First-principles data

Crystal, Space group, System, Theory, Remark, Result
vacant O site near the interface of orthorhombic-phase HfO₂(100) on amorphous SiO₂, -, "5.7 Å into the amorphous SiO2 from interface 1, at a site bonded to 2 Si", hybrid DFT (HSE06), one site in one model; a metastable level; includes a wider rearrangement of the stack; this method missed its lab check; includes rebonding, vertical level above valence band of orthorhombic HfO2 (charge +1 to 0) 5.61 eV; relaxation energy after the vertical transition (charge +1 to 0) 3.77 eV; mass-weighted displacement ΔQ between the charge states (+1/0) 14.2 amu^½ Å
amorphous InGaZnO4 (cooled at 270 K/ps), -, "O atom (neighbours Ga at 1.78 Å (which has 4 O), Ga at 1.95 Å (5 O), Ga at 1.96 Å (5 O)), defect-free, quenched sample 7, 1 eV broadening, energy scale calibrated to ZnO's measured peak", r²SCAN with half a core hole, not checked against measurements; a learned potential made the glass, peak cross-section of the O K-edge absorption (1st of 4 peaks) 1.12 Mb; peak cross-section of the O K-edge absorption (2nd of 4 peaks) 1.01 Mb; peak cross-section of the O K-edge absorption (3rd of 4 peaks) 0.94 Mb; peak cross-section of the O K-edge absorption (4th of 4 peaks) 0.48 Mb
ZnTe (F-43m) with a substitutional aluminum concentration of 1.1×10²¹ cm⁻³ (6.25% of the zinc sublattice), -, "periodic array of neutral dopants, at the undoped r2SCAN+rVV10 lattice, no spin-orbit coupling", DFT (r2SCAN), the same calculation in HSE06 missed its lab check, calculated change in the band gap on doping (between the host-like band edges) -0.010 eV
titanium monosilicide, No. 62, "mode I cleavage on (010), FeB-type structure, axes b < c < a, cut between atomic planes 1.82 Å apart, with Ti and Si outermost on both sides", PBEsol on rescaled r²SCAN geometries, not checked against measurements, "relaxed work of separation (both faces together, in the 1×1 cell) 4.39 J/m²; rigid work of separation (both faces together, unrelaxed) 4.73 J/m²; peak traction (in rigid separation, estimated at r2SCAN's peak opening) 34.4 GPa"
rutile TiO2, P42/mnm, "Co on Ti's site, net spin 3 μB at charge +2 and 2 μB at charge +1", HISS + one-dimensional multiphonon theory with HSE06 coupling, "the same atoms are lower as another defect; one charge is never the lowest (negative U); depends on the cell's size; the host also self-traps holes; from an extrapolated curve; such values missed their lab check badly, and real capture can be far faster", direct multiphonon capture cross-section at 300 K (hole capture at charge +1) 3.6e-15 cm²
"H atom transfer from adsorbed CH₃CH₂CH₃ to the Al-terminated NiAl(100) surface, leaving CH₃CH₂CH₂*", -, -, optB88-vdW//rev-vdW-DF2, not checked against measurements, reaction energy (each species adsorbed separately) -0.66 eV
Zn diffusion along the Σ5 (210)[001] symmetric tilt grain boundary in fcc Rh, -, -, DFT (PBEsol), the same calculation in r2SCAN missed its lab check, segregation energy from its most stable site in bulk Rh (negative if bound) -0.32 eV
zinc-blende cadmium telluride, -, point defect Cr_Cd, hybrid DFT (HSE06), this method missed its lab check on levels, emission width at 300 K (hole capture at charge -1) 0.21 eV
wurtzite gallium nitride, -, "Sc_Ga-Nᵢ associate, charge +1, spin 1, about Cs symmetry, nucleus: N with 4 Ga at 1.90 to 1.96 Å, 2.82 Å from the atom with the most spin, mean of 2 alike", r²SCAN on HSE06 geometries, in a test radical the isotropic part was over 25% off the all-electron value, isotropic ¹⁴N hyperfine coupling a 4.11 MHz; axial ¹⁴N hyperfine coupling b (A∥ = a + 2b) 0.99 MHz
wurtzite AlN, P63mc, "Zn on Al's site next to a vacancy of Al, charge 0, spin 1, about Cs symmetry, nucleus: Al with 4 N at 1.84 to 1.89 Å, 1.89 Å from the atom with the most spin, mean of 2 alike", hybrid DFT (HSE06), the ground state is unsure; may be spin-contaminated, quadrupole coupling eQVzz/h of ²⁷Al 4.61 MHz; field-gradient asymmetry η 0.89; net spin on the atom (in its Voronoi cell) 0.001 electrons; net s spin on the atom (in its PAW sphere) -0.003 electrons; net p spin on the atom (in its PAW sphere) -0.005 electrons; net d spin on the atom (in its PAW sphere) 0.004 electrons
rearranged form of amorphous Si3N4 with F and NH, -, "one impact of a neutral 35 eV Ar atom, incident along the normal, aimed at a point 0.1 Å from the highest Si atom, on a line that passes 0.69 Å from F 0.6 Å above the top and 0.10 Å from Si 0.8 Å below the top, slab at 0 K", DFT (r2SCAN), "not checked against measurements; a longer run might end differently; one trajectory, not a mean; a learned potential made the glass", "lasting energy change (of the relaxed slab and whatever left it, at rest, over the untouched slab and the free projectile) 2.76 eV"
tungsten mononitride, No. 221, "W-site vanadium, rich limits set by the pure elements or spontaneous vacancies, ignoring other compounds", DFT (r2SCAN), not checked against measurements, "solution energy (W-rich, V from bulk V) -0.71 eV; solution energy (N-rich, V from bulk V) -1.67 eV"
"HCO* on CH₂CHCH₂-precovered Ru(0001), 2.9 CH₂CHCH₂ nm⁻²", -, 1.02 nm² cell, r²SCAN+rVV10//rev-vdW-DF2, the same calculation in rev-vdW-DF2 missed its lab check on clean surfaces; an adsorbed state may be short-lived, "formation energy (against CH4(g), H2O(g) and H2(g)) 1.17 eV"
In-Ga-O in the amorphous phase (In:Ga at. ratio 2:1), -, "Ga atom (bonded to 5 O; 3.86 Å from the defect) at an O vacancy holding one H (charge +1; as H on metal; the missing O was bonded to 4 In; nearest metals In at 2.2 Å, In at 2.2 Å, In at 2.4 Å, In at 2.6 Å and In at 3.6 Å)", HSE06 on r²SCAN geometries, such values missed their lab check; a learned potential made the glass, quadrupole coupling C_Q of ⁷¹Ga -23.8 MHz
second TS in the aqueous Si-O bond-breaking reaction between HF and the Si(OH)F₂-OSiH₃ cluster model of SiO₂, -, "1 further explicit water, etchant at 1 mol/L, associative path; at this point: H transfer", ωB97M-V/SMD//B3LYP-D4, -, Si-O Wiberg bond order (bond to the leaving group) 0.69; intrinsic atomic orbital charge on the central Si 2.00 e; intrinsic atomic orbital charge on the leaving O -1.03 e
Pt interstitial in a-Ta₅₀C₂₅N₂₅, -, "relaxed from the largest voids, mean over sites", RPBE on r²SCAN geometries, "not checked against measurements; a learned potential made the glass; the glass settled further at some sites; an estimate, as the glass settled further at some sites", solution energy (against bulk Pt) 0.30 eV
reaction of H₃PO₄ with YCl₂(H₂O)–OY(OH)₂(H₂O) (model compound for Y₂O₃) that cleaves the Y–O linkage in aqueous solution, -, "3 further explicit waters, etchant at 1 mol/L, a path on which the metal first binds the new group", B3LYP-D4/C-PCM, "this method missed its lab check; the metal has fewer neighbors than in many solids, so may react far more easily than its film; the metal may hold too few waters; ωB97M-V's barriers on metals are below measured ones; forms with a further bridge, which can be much lower, were left out", Gibbs energy rise at 25 °C (between the two points that set ωB97M-V's barrier) 37.8 kJ/mol
m-zirconia, -, "La_Zr-V_O associate, charge +2, spin 1/2, on the O site with 3 Zr at a mean 2.09 Å, about C1 symmetry, nucleus: Zr with 6 O at 1.98 to 2.15 Å, 2.15 Å from the atom with the most spin", hybrid DFT (HSE06), the isotropic part is numerically unsure by about 3 MHz; the isotropic part lacks core polarization, principal ⁹¹Zr hyperfine value (smallest in size) 12.0 MHz; principal ⁹¹Zr hyperfine value (middle in size) 12.6 MHz; principal ⁹¹Zr hyperfine value (largest in size) 13.3 MHz
c-boron nitride, -, "point defect Bᵢ, net spin 0 μB at charge +3 and 1 μB at charge +2", DFT (r2SCAN), "one charge is never the lowest (negative U); one vibration describes it poorly; from an extrapolated curve; such barriers missed their lab check, and real ones can be far lower", classical capture barrier from the configuration-coordinate curves (electron capture at charge +3) 0.00 eV; Marcus capture barrier (electron capture at charge +3) 0.01 eV; Marcus capture barrier (hole capture at charge +2) 0.00 eV
bare Cu(100) surface, -, "C atom (bonded to 3 H and Si; one of 2 alike) of intact adsorbed SiMe2(NMe2)2, coverage 0.99 per nm²", r²SCAN ΔSCF on r²SCAN+rVV10 geometries, not checked against measurements, "initial-state part of the C 1s shift (relative to C bonded to 3 H and Si in gaseous SiMe2(NMe2)2, after adding the adsorbate-free surface's work function) 1.80 eV"
adsorbed O monomer on clean NiSi(010) (Miller indices referred to the Pnma cell with shortest edge b), -, -, r²SCAN+rVV10, "not checked against measurements; probably depends on the cell's size; the thin slab distorts; the surface is metastable, as it has a lower form", adsorption energy from the free atom (negative if bound) -6.611 eV
hydroxyl-terminated hexagonal La₂O₃(0001) with a surface OH density of 10.0 nm⁻², -, "reaction O-H* + O-Zr(NEtMe)3* → (O)2Zr(NEtMe)2* + HNEtMe (later ligand exchange; following O-H* + Zr(NEtMe)4 → O-Zr(NEtMe)3* + HNEtMe; the grafted Zr is bonded to one O and one OH of the surface), 1.20 nm² cell", transition-state theory on rev-vdW-DF2//r²SCAN+rVV10, r2SCAN+rVV10 missed its lab check on barriers, log10 of the rate constant of crossing the barrier in s⁻¹ (100 °C) 10.2; log10 of the rate constant of crossing the barrier in s⁻¹ (200 °C) 10.8; log10 of the rate constant of crossing the barrier in s⁻¹ (300 °C) 11.2; log10 of the rate constant of crossing the barrier in s⁻¹ (400 °C) 11.4
"F⁻-mediated aqueous Si-O bond scission in Si(CH₂CH₂CF₃)(CH₃)₂-OSiH₃, modelling a silylated oxide or a low-k film", -, "3 further explicit waters, etchant at 1 mol/L, associative path", ωB97M-V/SMD//B3LYP-D4, this method missed its lab check, "Gibbs energy barrier at 25 °C (largest rise from the reactants or any minimum reached first) 85.1 kJ/mol; log10 of the Eyring rate per bond in s⁻¹ (25 °C, 1 mol/L of etchant) -2.1; log10 of the second-order Eyring rate constant per bond in L mol⁻¹ s⁻¹ (25 °C, dilute limit) -2.1"
disilicon dinitride oxide, -, "oxygen recoil atom, sinoite structure, axes c < b < a, bonded to 2 Si, 200-atom cell at 0 K, kicked about 3° off [010], 74° from pointing at a bonded neighbour, on a line that passes 1.6 Å from the Si atom 0.4 Å ahead, one trajectory after a recoil of 18.8 eV", r²SCAN molecular dynamics, -, potential energy over the perfect crystal's (at 312.31 fs) 11.21 eV